{"formula": "CrSCl", "sg": "Pmma", "xc": "r²SCAN+rVV10", "density ρ [g/cm^3]": 3.43, "energy relative to competing phases [meV atom⁻¹]": 76, "cohesive energy [eV/atom]": 3.93}
{"formula": "Cs2FeO(PO4)", "sg": "Pmn2_1, #31", "xc": "r²SCAN+U", "density ρ [g/cm^3]": 3.86, "energy relative to competing phases [meV atom⁻¹]": 2}
{"formula": "Ti3PbH3", "sg": "Pm-3n, #223", "xc": "r2SCAN", "density ρ [g/cm^3]": 7.41, "energy relative to competing phases [meV atom⁻¹]": -16, "cohesive energy [eV/atom]": 3.83, "DOS(EF) [per eV per atom]": 0.60}
{"formula": "Y2MoO6", "sg": "C2/m, #12", "xc": "r2SCAN", "density ρ [g/cm^3]": 5.25, "energy relative to competing phases [meV atom⁻¹]": 84, "cohesive energy [eV/atom]": 6.56}
{"formula": "CsCu3CdF12", "sg": "R-3m", "xc": "r2SCAN", "density ρ [g/cm^3]": 3.97, "energy relative to competing phases [meV atom⁻¹]": -5, "cohesive energy [eV/atom]": 3.42}
{"formula": "K3Cu8S8", "sg": "C2/m, #12", "xc": "r²SCAN+rVV10", "density ρ [g/cm^3]": 3.96, "energy relative to competing phases [meV atom⁻¹]": 34, "cohesive energy [eV/atom]": 3.76, "DOS(EF) [per eV per atom]": 0.63}
{"formula": "CeBC8", "sg": "C2/m, #12", "xc": "PBE", "density ρ [g/cm^3]": 3.62, "energy relative to competing phases [meV atom⁻¹]": 60, "cohesive energy [eV/atom]": 7.43, "DOS(EF) [per eV per atom]": 0.48}
{"formula": "ordered Ba0.5Sr0.5HfO3", "sg": "I-42m, #121", "xc": "r2SCAN", "density ρ [g/cm^3]": 7.96, "energy relative to competing phases [meV atom⁻¹]": 14, "cohesive energy [eV/atom]": 7.00}
{"formula": "KZnP", "sg": "P63/mmc", "xc": "r²SCAN+rVV10", "density ρ [g/cm^3]": 3.16, "energy relative to competing phases [meV atom⁻¹]": -103, "cohesive energy [eV/atom]": 2.63}
{"formula": "NaTiF4", "sg": "Pbcn", "xc": "r2SCAN", "density ρ [g/cm^3]": 3.10, "energy relative to competing phases [meV atom⁻¹]": -20, "cohesive energy [eV/atom]": 5.01}
{"formula": "rock-salt PrN", "sg": "Fm-3m", "xc": "PBE", "density ρ [g/cm^3]": 7.21, "energy relative to competing phases [meV atom⁻¹]": -869, "DOS(EF) [per eV per atom]": 0.03, "lab value": "density = 7.46 g/cm³ (rock salt)"}
{"formula": "CaTh2I6", "sg": "C2/m, #12", "xc": "r²SCAN+rVV10", "density ρ [g/cm^3]": 6.04, "energy relative to competing phases [meV atom⁻¹]": 27, "cohesive energy [eV/atom]": 4.00}
{"formula": "RbGeICl2", "sg": "Cm, #8", "xc": "r2SCAN", "density ρ [g/cm^3]": 3.18, "energy relative to competing phases [meV atom⁻¹]": 27, "cohesive energy [eV/atom]": 2.97}
{"formula": "Gd2LuAu2", "sg": "P4/mbm, #127", "xc": "r2SCAN", "density ρ [g/cm^3]": 11.57, "energy relative to competing phases [meV atom⁻¹]": 32, "cohesive energy [eV/atom]": 4.56, "DOS(EF) [per eV per atom]": 0.79}
{"formula": "GdThTl", "sg": "P6_3/mmc, #194", "xc": "PBE", "density ρ [g/cm^3]": 10.84, "energy relative to competing phases [meV atom⁻¹]": 150, "cohesive energy [eV/atom]": 4.11, "DOS(EF) [per eV per atom]": 0.99}
{"formula": "ErIr3B2", "sg": "P6/mmm, #191", "xc": "r2SCAN", "density ρ [g/cm^3]": 16.00, "energy relative to competing phases [meV atom⁻¹]": 5, "DOS(EF) [per eV per atom]": 0.30, "lab value": "ErIr3B2 (C2/m): density = 16.16 g/cm³ (calculated from unit cell, X-ray diffraction)"}
{"formula": "LiHfPtIn", "sg": "F-43m", "xc": "rev-vdW-DF2", "density ρ [g/cm^3]": 12.16, "energy relative to competing phases [meV atom⁻¹]": -5}
{"formula": "Ac2NiCoO6", "sg": "R-3, #148", "xc": "r2SCAN", "density ρ [g/cm^3]": 9.33, "energy relative to competing phases [meV atom⁻¹]": -15, "cohesive energy [eV/atom]": 5.87}
{"formula": "CuV4S8", "sg": "F-43m, #216", "xc": "r2SCAN", "density ρ [g/cm^3]": 3.84, "energy relative to competing phases [meV atom⁻¹]": 6, "cohesive energy [eV/atom]": 4.58, "DOS(EF) [per eV per atom]": 0.67}
{"formula": "HgCl", "sg": "P2_1/c, #14", "xc": "r²SCAN+rVV10", "density ρ [g/cm^3]": 7.52, "energy relative to competing phases [meV atom⁻¹]": 39, "cohesive energy [eV/atom]": 1.73, "lab value": "Hg2Cl2 (I4/mmm): cohesive energy = 631.21 kJ/mol (298 K); HgCl (calomel, I4/mmm): density = 7.166 g/cm³ (299 K, X-ray diffraction)"}
{"formula": "Ti6Nb2Se", "sg": "P-62m, #189", "xc": "r2SCAN", "density ρ [g/cm^3]": 5.91, "energy relative to competing phases [meV atom⁻¹]": 152, "cohesive energy [eV/atom]": 4.99, "DOS(EF) [per eV per atom]": 1.04}
{"formula": "CrTiN2", "sg": "Imm2, #44", "xc": "PBE", "density ρ [g/cm^3]": 6.00, "energy relative to competing phases [meV atom⁻¹]": 73, "cohesive energy [eV/atom]": 6.03, "DOS(EF) [per eV per atom]": 0.12}
{"formula": "HfTaCo", "sg": "Fddd, #70", "xc": "PBE", "density ρ [g/cm^3]": 13.95, "energy relative to competing phases [meV atom⁻¹]": 32, "cohesive energy [eV/atom]": 6.77, "DOS(EF) [per eV per atom]": 0.90}
{"formula": "Sr5Cr4O9", "sg": "I-4m2, #119", "xc": "r2SCAN", "density ρ [g/cm^3]": 5.00, "energy relative to competing phases [meV atom⁻¹]": 76, "cohesive energy [eV/atom]": 5.22}
{"formula": "W2CoB", "sg": "Cmcm, #63", "xc": "r2SCAN", "density ρ [g/cm^3]": 15.20, "energy relative to competing phases [meV atom⁻¹]": 332, "cohesive energy [eV/atom]": 6.66, "DOS(EF) [per eV per atom]": 0.59}
{"formula": "WO3", "sg": "R3c, #161", "xc": "r²SCAN+D4", "density ρ [g/cm^3]": 7.31, "energy relative to competing phases [meV atom⁻¹]": 11, "lab value": "WO3 (monoclinic, P21/c): density = 7.2 g/cm³"}
{"formula": "UNi2P2", "sg": "I4/mmm, #139", "xc": "PBE", "density ρ [g/cm^3]": 9.76, "energy relative to competing phases [meV atom⁻¹]": 34, "cohesive energy [eV/atom]": 5.35, "DOS(EF) [per eV per atom]": 1.26}
{"formula": "K3TaSe5", "sg": "P2_1, #4", "case": "no spin", "xc": "r²SCAN+rVV10", "density ρ [g/cm^3]": 4.63, "cohesive energy [eV/atom]": 3.86, "DOS(EF) [per eV per atom]": 0.495}
{"formula": "Sc2MgCu2", "sg": "C2/m, #12", "case": "no spin", "xc": "r2SCAN", "density ρ [g/cm^3]": 4.31, "cohesive energy [eV/atom]": 3.71, "DOS(EF) [per eV per atom]": 0.679}
{"formula": "PaOCl3", "sg": "C2/m, #12", "xc": "r²SCAN+rVV10", "density ρ [g/cm^3]": 4.61, "energy relative to competing phases [meV atom⁻¹]": -17, "cohesive energy [eV/atom]": 5.41}
{"formula": "Ba8YNi", "sg": "P-3m1", "xc": "r2SCAN", "density ρ [g/cm^3]": 3.79, "cohesive energy [eV/atom]": 2.52, "DOS(EF) [per eV per atom]": 0.85}
{"formula": "Rb2CuFe(CN)6", "sg": "I4/mmm", "xc": "r2SCAN", "density ρ [g/cm^3]": 2.71, "energy relative to competing phases [meV atom⁻¹]": 139, "cohesive energy [eV/atom]": 5.34}